Computed values

[PBEsol] BaPb2F6 in Immm: total (electronic + ionic) dielectric constant = 25
[r2SCAN] Pb2Sn2Se2STe in Cm: maximum zone-centre vibrational frequency of the computational cell = 175.3 cm-1, enthalpy of mixing ΔH_mix from the Cm end members Pb2Sn2S3Te and Pb2Sn2Se3Te = 3.214 meV atom⁻¹
[r2SCAN] SrSnO2 in Pmmn: direction-averaged hole mass m_h (harmonic mean) = 1.624 m_e
[PET-OMAD-S (machine-learned potential)] YAlO2S in P4mm: stiffness matrix element C44 = 36.32 GPa, polycrystalline Poisson's ratio ν (Hill average) = 0.282, polycrystalline longitudinal elastic wave velocity v_l = 6.906 km s⁻¹, shear sound speed (polycrystalline) = 3.804 km s⁻¹, elastic Debye temperature θ_D = 519.0 K
[MVS] MoNi in Pmma, shear strain of +6.75% between the [001] and [100] directions: near-Fermi-level density of states (DOS, window half-width ≈ 0.2 eV) = 0.883 states/eV per atom, mean Fermi velocity ⟨v_F⟩ = 3.301 10⁵ m/s
[vdW-DF3-opt2] Li2NaAuO in P4/mmm (remark: doubtful; without LO-TO splitting): highest-frequency Γ mode without LO–TO splitting = 449 cm-1
[PBEsol] InWO4 in Cmmm: V/N = 12 Å^3/atom
[HSE06] Zr2Zn in C2/m, keeping the Zr2Au lattice (remark: doubtful): near-Fermi-level density of states (DOS, window half-width ≈ 0.4 eV) = 0.674 states/eV per atom